Simulation summary

Compound  Space group  System  Method  Strain normal to the (0001) plane [%]
hexagonal NbPBr  P6̄m2  +0.75% equibiaxial strain in (0001)  PBE+D3(BJ)  -0.496
rhombohedral Ta₄Nb₃C₇  R3̄m  +1% equibiaxial strain in (0001)  DFT-PBE  -0.695
hexagonal ZrTi₂  P6/mmm  +1% equibiaxial strain in (0001)  DFT-PBEsol  -0.631
In2GaAlO6  P-6m2  -1.5% biaxial strain in the (0001) plane  DFT-PBEsol  1.351
rhombohedral LaBiAl₂O₆  R32  -0.75% equibiaxial strain in (0001)  DFT-PBE  0.367
trigonal ordered In₀.₂₅Ga₀.₇₅N  P3m1  -0.5% equibiaxial strain in (0001)  DFT-PBE  0.253
hexagonal Be₂YN₂Cl  P6̄m2  -1.6% equibiaxial strain in (0001)  DFT-PBE  0.168
trigonal RuCo₅  P3̄m1  -3.6% equibiaxial strain in (0001)  DFT-PBE  2.313
NiAs-type PtSb  P6₃/mmc  +2% equibiaxial strain in (0001)  DFT (r2SCAN)  -1.541
HfTi6C2N5  R3m  -1.2% biaxial strain in the (0001) plane  DFT-PBEsol  0.812
trigonal In₉Ga₃Se₆TeS₅  P31m  -1% equibiaxial strain in (0001)  PBE+D3(BJ)  0.610
Ta2SSe3  R3m  +1.5% biaxial strain in the (0001) plane  PBE+D3(BJ)  -0.636
trigonal ordered Hf₀.₅Zr₀.₅Mo₂N₃  P3m1  -0.8% equibiaxial strain in (0001)  DFT-PBE  0.433
trigonal Ag₂CuIn  P3m1  +1.5% equibiaxial strain in (0001)  DFT-PBEsol  -1.440
rhombohedral Zr₂CN  R3̄m  +1% equibiaxial strain in (0001)  DFT (r2SCAN)  -0.580
rhombohedral ordered AlAs₀.₅Sb₀.₅  R3m  -1.5% equibiaxial strain in (0001)  DFT (LDA)  0.844